Within HSE12s+SOC, the (11-20) surface of CaAl2Si2-type BaMg2As2 (space group P-3m1) (13.4 Å film) is found to have an E_vac − E_VBM of 4.34 eV.
The (311) surface of diamond cubic Si (space group Fd-3m) (16.4 Å film, hydrogen-capped) was studied in DFT-r2SCAN, where its E_vac − E_VBM equals 4.92 eV.
A two-dimensional structure of GaAlSe3 was studied in DFT (LDA), where its conduction band minimum below the vacuum level equals 4.46 eV.
Within rVV10, a sheet of CrTe2I (space group C2/m) (1 layer) (remark: doubtful) is found to have an electron effective mass m* of 0.98 mₑ.
Neutral Si on the Zn site (SiZn) (4-fold site) in Ba3Zn4Si4 (space group Immm, orthorhombic) (cell size N_atoms = 33) was studied in DFT-PBEsol, where its density of states within about 0.4 eV of the Fermi energy equals 0.391 states/eV per atom.
Within DFT-PBEsol, a Ti2MnIn(110) slab (space group P4/mmm, tetragonal) (thickness t = 6.4 Å) is found to have a theoretical Eg of 0.00 eV.
Hf4TaMo3Ge4 (space group Pm, monoclinic) was studied in MACE-MPA-0 (machine-learned potential), where its volume equals 17.3 Å³/atom.
TaNbW2S8 (space group P3m1, trigonal) was studied in r²SCAN+rVV10, where its lattice parameter along the a axis equals 3.248 Å and its cell length c equals 24.71 Å.
Hf5NbC3 (space group P31m, trigonal) was studied in DFT-r2SCAN, where its density of states within about 0.4 eV of the Fermi energy equals 0.667 states/eV per atom, its maximum zone-centre phonon frequency ω_max of the modelled cell equals 616.2 1/cm and its excess enthalpy over a mechanical mixture of P-3m1 Nb2C and P-3m1 Hf2C equals 11.43 meV atom⁻¹.
Within DFT-r2SCAN, Hf-site Sc (ScHf) (13-fold site) in Hf5Te4 (space group I4/m, tetragonal) (site fraction 1/15) is found to have a lattice parameter along the a axis of 10.74 Å, a cell length c of 3.805 Å, a ⟨dNN⟩ (dopant site, 13-fold coordination) of 3.277 Å and a volume change per atom of 0.678 %.
Within MACE-MPA-0 (machine-learned potential), an Y4RuCu2Zn(11-20) slab (space group R-3m, rhombohedral) (thickness t = 9.7 Å) is found to have a surface energy σ of 0.96 J/m^2.
Hf substituting for Zr in ZrI2Cl (space group Ama2) (1 in 8) was studied in optB88-vdW, where its density of states within about 0.4 eV of the Fermi energy equals 0.602 states/eV per atom.
The (110) surface of Ca2LaCu (space group P4mm) (7.6 Å film) was studied in DFT-r2SCAN, where its surface energy σ equals 0.62 J/m^2.
Within r²SCAN+SOC, Hg-site Cd (CdHg) in Hg2Mo2O7 (space group P2/c, monoclinic) (site fraction 1/8) (remark: doubtful: it includes the strain energy of another functional's geometry) is found to have a ΔE_sub of -0.80 eV.
A neutral Br vacancy in VBr2 (space group P-3m1) (27-atom cell) was studied in HSE06+D3(BJ) (remark: not the ground state), where its theoretical largest gap near EF equals 2.150 eV, its theoretical HOMO-LUMO energy gap ΔEHL equals 2.150 eV, its total spin magnetic moment of the cell equals 28 μ_B and its largest local magnetic moment (spin contribution) equals 2.833 μ_B.
Within MACE-MPA-0 (machine-learned potential), LaCd3 (space group P63/mmc, hexagonal) is found to have a volume of 27.1 Å³/atom.
Pb2ZnSnSe2Te2 (space group P-1, triclinic) was studied in DFT-PBEsol, where its volume equals 27.7 Å³/atom.
Within TM, Rb2MnF5 (space group P4/mmm, tetragonal) (remark: not the ground state) is found to have a volume of 18.3 Å³/atom.
an YRhGa(010) slab (space group Pnma, orthorhombic) (thickness t = 8.5 Å) was studied in HISS (remark: doubtful: it includes the strain energy of another functional's geometry), where its surface energy σ equals 1.49 J/m^2.
Within DFT-r2SCAN, a neutral H interstitial (H_i) in ZrTa2AlC2 (space group P63/mmc, hexagonal) (cell size N_atoms = 48) (remark: doubtful: the average over energy may be far from the value at the Fermi level itself, and can even change the other way) is found to have a density of states within about 0.4 eV of the Fermi energy of 0.262 states/eV per atom.
CsNa2TaS4 (space group I-42m, tetragonal) was studied in MACE-MPA-0 (machine-learned potential), where its c44 equals 9.13 GPa, its Voigt-Reuss-Hill Poisson ratio ν_VRH equals 0.309, its polycrystalline longitudinal sound velocity equals 3.193 km/s, its polycrystalline transverse sound velocity equals 1.678 km/s and its θD from elastic constants equals 178.3 K.
Ti4Ru5Ga (space group P4/mmm) was studied in DFT-r2SCAN, where its density of states within about 0.2 eV of the Fermi energy equals 0.243 states/eV per atom.
Zn substituting for Ga in K2LiGaAs2 (space group Cmce) (1 in 4) was studied in DFT-HSE06 (remark: doubtful: it includes the strain energy of another functional's geometry), where its ΔE_sub equals 1.01 eV.
a Mg2HgZnTe4(11-20) slab (space group P3m1, trigonal) (thickness t = 6.7 Å) was studied in DFT-r2SCAN, where its conduction band minimum below the vacuum level equals 3.50 eV.
Within DFT-r2SCAN, Cu-site Pt (PtCu) in stannite-type Cu2ZnSnSe4 (site fraction 1/10) is found to have a lattice parameter along the a axis of 5.697 Å, a cell length c of 11.46 Å, a ⟨dNN⟩ (dopant site, 4-fold coordination) of 2.466 Å and a volume change per atom of 0.636 %.
a Ca3Bi2Sb(10-10) slab (space group P63/mcm, hexagonal) (thickness t = 21.5 Å) was studied in r²SCAN+SOC (remark: doubtful: it includes the strain energy of another functional's geometry), where its surface energy σ equals 0.59 J/m^2.
Within SevenNet-l3i5 (machine-learned potential), Ti-site Zr (ZrTi) in Ti2RuAu (space group P4/mmm, tetragonal) (site fraction 1/16) is found to have a ΔE_sub of 0.10 eV.
a Pt3Ni4(010) slab (space group Immm, orthorhombic) (thickness t = 3.6 Å) was studied in DFT-r2SCAN, where its mean NN distance equals 2.499 Å, its geometric slab thickness excluding atomic radii equals 2.056 Å and its min. internuclear distance equals 2.495 Å.
Within HISS, a Ta3Cu2Al3(11-20) slab (space group P3m1, trigonal) (thickness t = 4.4 Å) (remark: doubtful: it includes the strain energy of another functional's geometry) is found to have a surface energy σ of 1.80 J/m^2.
Within DFT-HSE06, Ru substituting for Ta in K3HfTa2O9 (space group P-3m1) (1 in 6) is found to have a density of states within about 0.4 eV of the Fermi energy of 0.020 states/eV per atom.
MgMnTeSe (space group Pmm2) was studied in CAM-B3LYP, where its theoretical Eg equals 4.66 eV.
Within DFT-HSE06, a SrNiAl2(11-20) slab (space group R-3m, rhombohedral) (thickness t = 8.3 Å) (remark: doubtful: it includes the strain energy of another functional's geometry) is found to have a surface energy σ of 1.09 J/m^2.